| Compound | Space group | System | experimental value | Functional | Remark | Result |
|---|---|---|---|---|---|---|
| half-Heusler SnPtZr | - | uniaxial [001] strain of +1.5% | - | DFT (LDA) | - | calculated E_g 0.94 eV |
| 1T-NbSe2 | - | sheared by +5.4% between the [11-20] and [0001] axes | - | HSE06+D3(BJ) | without LO-TO splitting | ω_max(Γ) 336 cm^-1 |
| Ga3B4P7 | I-4m2 | (100) biaxial strain, ε = -2% | - | DFT-PBEsol | - | E_strained − E_unstrained 11.16 meV per atom; average of the two in-plane principal stresses (tension taken as positive) -5.952 GPa |
| ZnCaGeH | P4/nmm | - | - | DFT (LDA) | - | DOS within ~0.2 eV of E_F 0.278 states/eV per atom |
| Y3C | Immm | - | - | DFT-HSE06 | - | calculated E_g 0.00 eV |
| Ca2HgNAs | P4/mmm | - | - | DFT-PBEsol | - | formation energy per atom -0.67 eV/atom |
| Mg2VI6 | P-31m | - | - | r2SCAN+D3(BJ)+SOC | - | magnetic moment per atom 0.33 μB per atom |
| Au2GaScO6 | P2/m | - | - | DFT (LDA) | doubtful: it includes the strain energy of another functional's geometry | formation energy per atom -1.66 eV/atom |
| InCsS2 | I-4m2 | - | - | DFT-r2SCAN | - | calculated E_g 2.16 eV |
| ZnSiP2 | Pna21 | - | - | DFT-r2SCAN | - | frequency of the lowest Γ-point optical mode (negative values denote imaginary frequencies) 88.21 cm^-1 |
| SrO2 | Immm | - | SrO2 (I4/mmm): formation enthalpy = -153.6 kcal/mol (298 K) | DFT-r2SCAN | - | formation energy per atom -2.08 eV/atom |
| Ti2MoAl | Fm-3m | - | - | PET-OMat-S (machine-learned potential) | - | volume 16.0 Å³/atom |
| LuLaNSeF | C2/m | - | - | DFT-r2SCAN | - | average distance d_avg from La to the 3 nearest atoms 2.417 Å; average distance d_avg from Lu to the 3 nearest atoms 2.272 Å |
| HfZrCoNi | Amm2 | -2% biaxial strain in the (001) plane | - | DFT-PBEsol | - | calculated E_g 0.00 eV |
| KCsSb2SSe3 | P1 | (001) biaxial strain, ε = -2.25% | - | DFT-r2SCAN | - | volume 35.7 Å³/atom |
| InTl2LuCl6 | R3 | - | - | AM05 | - | reciprocal of the direction-averaged inverse hole effective mass 0.940 m_e |
| Al3B2As4Sb | R3m | - | - | EV93 | - | DOS within ~0.2 eV of E_F 0.046 states/eV per atom |
| AgMgSr | I4/mmm | - | - | WC | - | volume 27.5 Å³/atom |
| TlPt3 | Pm-3m | - | - | DFT-HSE06 | - | DOS within ~0.4 eV of E_F 0.593 states/eV per atom; highest Γ-point phonon frequency of the simulation cell 168.1 cm^-1 |
| ZnSb2Se | R3m | - | - | DFT (LDA) | - | volume 27.1 Å³/atom |
| GaAuScLi | F-43m | - | - | DFT-HSE06 | - | calculated E_g 0.64 eV |
| ZnK2Cs2As2 | R-3m | lattice fixed to that of Cs2K2ZnSb2 | - | DFT-PBEsol | - | frequency of the lowest Γ-point optical mode (negative values denote imaginary frequencies) 32.95 cm^-1 |
| Sn2Ir2Ba | I4/mmm | - | - | vdW-DF-cx | doubtful: it includes the strain energy of another functional's geometry | formation energy per atom -0.43 eV/atom |
| AlIn2YN4 | Cmmm | - | - | DFT-PBEsol | doubtful: two programs disagree under PBEsol | reciprocal of the direction-averaged inverse hole effective mass 0.580 m_e |
| Pb2Sn3Si3 | P3m1 | - | - | DFT-HSE06 | - | calculated E_g 0.00 eV |
| Mg2Ge3S3Se2 | R-3m | - | - | DFT-PBEsol | - | formation energy per atom -0.67 eV/atom |
| Sn2Al4Ca3 | P-62m | - | - | DFT-PBEsol | - | frequency of the lowest Γ-point optical mode (negative values denote imaginary frequencies) 100.1 cm^-1; ρ_ph(300 K) in the ab plane 33.57 μΩ cm; phonon-induced electrical resistivity in the c direction at 300 K 17.71 μΩ cm; EPC constant λ 0.403; conduction-electron mean free path at 300 K 8.588 nm |
| Al6InSb3As4 | C2/m | at 2 GPa | - | DFT-PBEsol | - | volume 20.3 Å³/atom |
| Sr2IrGe | Amm2 | - | - | rev-vdW-DF2 | - | formation energy per atom -0.41 eV/atom |
| RuPt5Ge2Si | Amm2 | - | - | DFT-r2SCAN | - | volume 15.1 Å³/atom |
| Cu2AgPd3 | P-3m1 | sheared by +3.6% between the [11-20] and [0001] axes | - | AM05 | - | DOS within ~0.2 eV of E_F 0.495 states/eV per atom |
| Ge3Si6C | Cm | - | - | MACE-MPA-0 (machine-learned potential) | - | frequency of the lowest Γ-point optical mode (negative values denote imaginary frequencies) 97.06 cm^-1 |